DFT-r2SCAN predicts that an O atom (bonded to 1 In, 1 Ga and 1 Zn; 3.01 Å from the defect) at an O vacancy holding two H (charge 0; as two H on metals; the missing O was bonded to 2 In and 1 Ga; nearest metals Ga at 1.8 Å, In at 2.3 Å, In at 2.4 Å, Ga at 3.2 Å and Ga at 3.4 Å) in InGaZnO4 in a low-density amorphous state at 5.24 g/cm³ (remark: not checked against measurements; a learned potential made the glass; with the core hole its sign may differ) has an initial-state O 1s core-level binding energy shift relative to the O average in the defect-free film of 0.35 eV and a ΔEB(O 1s, initial state) with respect to the same site in the defect-free cell of 0.48 eV.